[HSE06 on r2SCAN geometries] low-density non-crystalline InGaZnO₄ (mass density 5.24 g/cm³), Ga atom (neighbours O at 1.85, 1.86 and 1.87 Å; nearest metal Ga at 2.95 Å; 1.8 Å from the defect) with the most spin in its sphere at an O vacancy (charge +1; the missing O was bonded to 1 Ga and 3 Zn; nearest metals Ga at 1.8 Å, Zn at 2.5 Å, Zn at 2.5 Å, Zn at 2.7 Å and Zn at 3.7 Å) (remark: a learned potential made the glass; this form is never the stable one in HSE06): spin-up minus spin-down s-electron count in the atomic PAW sphere = 0.139 electrons, p spin population ρ_p inside the atom's PAW sphere = 0.126 electrons, d-projected spin population within the atomic PAW sphere = 0.005 electrons
[ωB97X-D3(BJ)] abstraction transition state of GeCl₂(g) + H(g) → GeCl(g) + HCl(g), doublet path: breaking Ge–Cl bond length = 2.50 angstrom, MBO(Ge–Cl) for the breaking bond = 0.59, length of the forming H–Cl bond = 1.60 angstrom, Mayer's bond order for the nascent hydrogen-chlorine bond = 0.46
[r2SCAN+rVV10] HF-exposed hydroxylated m-ZrO₂(1̄11) (starting surface 4.5 bridging OH/nm², HF uptake 6.0 per nm²), 1.33 nm² cell (remark: a rebuilt layer, which a real surface needn't reach): highest occupied energy level of the slab with respect to vacuum = -6.78 eV, LUMO level of the slab relative to vacuum = -2.44 eV
[PBE0-D3(BJ)] gas-phase reaction Zr(NMe2)3(NiPr2) → ZrH(NMe2)3 + iPrN=CMe2: magnitude of the imaginary vibrational frequency at the first-order saddle point = 187 cm⁻¹, C-H distance of the breaking bond at the TS = 2.081 angstrom, Zr-N distance of the breaking bond at the TS = 2.368 angstrom, forming Zr-H bond length in the transition state = 1.967 angstrom
[CCSD(T)//ωB97X-D3(BJ)] reaction IrO₂I₂(g) + e⁻ → IrO₂I⁺(g) + I(g) + 2e⁻ (remark: not checked against measurements; some of this molecule's thresholds have a large triples correction): thermochemical threshold at 0 K = 9.97 eV
[ωB97X-D3(BJ)] gaseous RuCl(OH), name: chloro(hydroxo)ruthenium: ruthenium–chlorine distance = 2.251 angstrom, ruthenium–oxygen distance = 1.893 angstrom, Cl-Ru-O bond angle = 179 °
[transition-state theory on rev-vdW-DF2//r2SCAN+rVV10] bare Ru(0001), reaction Hf(MeCp)2Me(OMe) → C14H19HfO* + H* (by C-H scission; Hf(MeCp)2Me(OMe) = methoxo(methyl)bis(methylcyclopentadienyl)hafnium) at a full inhibitor layer of trimethoxy(propyl)silane (bound by Si(nPr)(OMe)3 → SiC6H15O3* + ½ H2; 1.9 per nm²), 1.57 nm² cell, gas at 10 Pa (remark: not checked against measurements; with estimated vibrations): Arrhenius activation energy of the surface reaction starting from the adsorbed state at 250 °C = 2.01 eV, common logarithm of the forward reaction rate coefficient (per second, from the adsorbed state) at 250 °C = -8.9, log10 of the reaction probability per surface collision at 250 °C = -22.3
[r2SCAN+rVV10 on rescaled rev-vdW-DF2 geometries] N in place of one Mo atom in the top plane of the Mo(111) surface, N relaxes off the site (remark: the same calculation in rev-vdW-DF2 missed its lab check on pure metals): E_form(N_Mo) with respect to NH₃(g) − 3/2 H₂(g) and solid Mo = -0.19 eV, segregation energy relative to the equivalent site 5.2 Å below the surface (negative if this site is favored) = -2.94 eV
[hybrid DFT (HSE06)] 4H-SiC (space group P63mc), interstitial N next to interstitial O, 4H polytype, charge 0, spin 1/2, about Cs symmetry, nucleus: N with 1 C at 1.35 Å and 2 Si at 1.72 to 1.83 Å, part of the defect and with the most spin (remark: this charge is never the stable one): p contribution to the site's PAW-sphere spin magnetisation = 0.254 electrons
[HSE06+D3(BJ)//r2SCAN+rVV10] single Mg atom adsorbed on clean MgO(100) (remark: the same calculation in r2SCAN+rVV10 missed its lab check on metal adatoms): adsorption energy referenced to the isolated gas-phase atom (negative if bound) = -0.620 eV
[HSE06+rVV10 on r2SCAN+rVV10 geometries] Hf single atom + 2 V_S2 (adjacent columns) in free-standing 1H-MoS₂ monolayer (remark: the same calculation in r2SCAN+rVV10 missed its lab check; a lower state that displaces an atom of the sheet isn't counted): binding energy at the most stable site, relative to the free atom (positive = bound) = 7.42 eV, most favourable site energy, adatom on the perfect sheet taken as zero = -4.79 eV
[rev-vdW-DF2] MoCl₂ adsorbed on the Si-terminated Mo₃Si(110) surface: total net Bader charge summed over the adsorbate atoms = -0.50 e, adsorption-induced work function change at a coverage of one adsorbate per 1.35 nm² = 0.23 eV, largest harmonic frequency of the adsorbed species = 306 cm⁻¹
[HSE06 on r2SCAN geometries] SiGe:Pb (F-43m, [Pb] = 1.5×10²¹ cm⁻³, 6.25% of the Ge sublattice), ordered-alloy model without spin-orbit coupling, periodic arrangement of neutral dopant atoms, undoped bulk r2SCAN cell dimensions (remark: not checked against measurements; other states lie between the host-like edges): calculated energy gap between the highest occupied and lowest unoccupied bands of the doped cell on the k-point mesh = 0.914 eV
[RPBE at r2SCAN's lattice] zinc-blende SiGe (space group F-43m), Ga on Si's site next to interstitial H, an ordered alloy, charge 0, Cs symmetry, local vibrational mode: the 3rd highest of 4 found about its light atoms, mostly of atoms other than the defect's H, in a phonon gap (remark: its lab check passed, but had no case like this): harmonic vibrational frequency (64-site supercell, single k-point) = 297 cm⁻¹
[r2SCAN on HSE06 geometries] α-aluminum oxide (space group R3̄c), complex of chlorine replacing oxygen and the aluminum vacancy (Cl_O–V_Al), charge +1, spin 1/2, about C1 symmetry, nucleus: Al with 6 O at 1.80 to 1.98 Å, 1.92 Å from the atom with the most spin (remark: the ground state is unsure; the sign means little, as η is near 1): quadrupole coupling constant C_Q(²⁷Al) = 5.50 MHz
[ωB97M(2) with measured sublimation enthalpies and rev-vdW-DF2's formation energy of the solid] reaction 3 Ir(Me-amd)(CO)2(g) + 10 SiH3Cl(g) → Ir3Si5(s) + 3 CH3CHNCH3(g) + 5 SiCl2(g) + 3 HCN(g) + 6 CO(g) + 33/2 H2(g), Me-amd: N,N'-dimethylacetamidinate (remark: the same calculation in ωB97M-V missed its lab check): ΔH_298K for the reaction = 9.63 eV